We ran transition-state theory on optB88-vdW//r²SCAN+rVV10 (no better than guessing on published processes) on the initial uptake of MoCl5 after the inhibitor 3-hexyne (100 Pa; a full layer wherever it stays) on amorphous MoO3 with 4.1 OH per nm² (a model of molybdenum's native oxide) versus amorphous SiO2 with 4.1 OH per nm² (precursor at 10 Pa) (remark: r2SCAN+rVV10 missed its lab check on sticking probabilities; first steps on ideal surfaces, not a film's selectivity; one patch of a glass that a learned potential made; the limits are for a further step that takes 1 s or no time; the slab has a lower form; this approach missed its lab check on selectivity; uptake on SiO2 may be too low; uptake on oxidised Mo is rough) and found that its lower-bound log₁₀ uptake-rate ratio, oxidised Mo/SiO2, at 250 °C is -1.5, its lower-bound log₁₀ uptake-rate ratio, oxidised Mo/SiO2, at 400 °C is -1.6, its lower-bound log₁₀ uptake-rate ratio, oxidised Mo/SiO2, at 550 °C is -1.4, its upper limit of the common logarithm of the ratio of the uptake rate on oxidized molybdenum to that on SiO2 at 250 °C is 0.0, its upper limit of the common logarithm of the ratio of the uptake rate on oxidized molybdenum to that on SiO2 at 400 °C is 0.4 and its upper limit of the common logarithm of the ratio of the uptake rate on oxidized molybdenum to that on SiO2 at 550 °C is 0.7.